DFT results

Q: What does r2SCAN give for RhPTe (space group P2₁3)?
A: The volume is 18.6 Å³/atom.

Task: estimate the PBEsol result for Fr₂NbSeBr₅ (space group I4mm).
Answer: volume 34.7 Å³/atom